DFT results

- SrAg₅In (space group I4̄m2): DFT-PBEsol N(E) within ~0.2 eV of EF 0.365 states/eV per atom, GH 23.54 GPa, Young's modulus E in the Hill approximation 64.16 GPa, stiffness matrix element C11 110.1 GPa, stiffness matrix element C12 67.03 GPa, stiffness matrix element C13 51.20 GPa
- NbRh (space group P2/m), at 12 GPa: DFT-r2SCAN N(E) within ~0.2 eV of EF 0.909 states/eV per atom
- YRh3Al2 (space group P6/mmm), on the lattice of YCu3Al2: DFT (LDA) N(E) within ~0.2 eV of EF 0.592 states/eV per atom
- Ti₃IrAgIn₃ (space group P6̄): DFT-PBEsol (remark: doubtful: the average over energy may be far from the value at the Fermi level itself, and can even change the other way) N(E) within ~0.2 eV of EF 0.814 states/eV per atom
- VPd₂Au (space group P4/mmm), +1.5% uniaxial strain along [100]: DFT-PBEsol N(E) within ~0.2 eV of EF 0.854 states/eV per atom, average electron speed at the Fermi level 4.176 10⁵ m/s, strain energy per atom 2.493 meV atom⁻¹, uniaxial stress (tension positive) 3.374 GPa
- SiSn (space group R-3m): DFT-r2SCAN N(E) within ~0.2 eV of EF 0.185 states/eV per atom, average electron speed at the Fermi level 4.514 10⁵ m/s
- Ge₂Si₃C₃ (space group P3m1), +3% shear strain between [11-20] and [1-100]: DFT-PBEsol N(E) within ~0.2 eV of EF 0.254 states/eV per atom, strain energy per atom 4.148 meV atom⁻¹, tangential stress 3.032 GPa
- Nb₂Pb (space group I4/mmm): DFT-PBEsol N(E) within ~0.2 eV of EF 0.476 states/eV per atom, average electron speed at the Fermi level 4.411 10⁵ m/s
- TaNb₂TiN₄ (space group P3m1): DFT-HSE06 N(E) within ~0.2 eV of EF 0.229 states/eV per atom
- NbPd₄ (space group I4/m): LDA (VWN) N(E) within ~0.2 eV of EF 0.796 states/eV per atom
- ordered Cs₀.₅K₀.₅AlPb (space group P4mm): DFT-r2SCAN (remark: doubtful) N(E) within ~0.2 eV of EF 0.130 states/eV per atom
- CrMn₂Pd (space group Fm3̄m): DFT-r2SCAN N(E) within ~0.2 eV of EF 0.781 states/eV per atom, average electron speed at the Fermi level 2.462 10⁵ m/s, DOS spin polarization near EF -4.06 %, highest spin moment of any atom 4.154 μ_B
- WV₄C₅ (space group P6̄m2): HISS N(E) within ~0.2 eV of EF 0.654 states/eV per atom
- Ga₂AlAsSb₂ (space group I4̄m2): OFR2 N(E) within ~0.2 eV of EF 0.362 states/eV per atom
- MnFe2ZnN (space group P4/mmm): DFT-r2SCAN N(E) within ~0.2 eV of EF 0.463 states/eV per atom, DOS spin polarization near EF -66.66 %, highest spin moment of any atom 3.222 μ_B
- LaCo₂Sn₂B (space group P4/mmm), on the lattice of LaCo2Ga2B: DFT-r2SCAN N(E) within ~0.2 eV of EF 0.340 states/eV per atom, DOS spin polarization near EF -37.67 %, highest spin moment of any atom 0.821 μ_B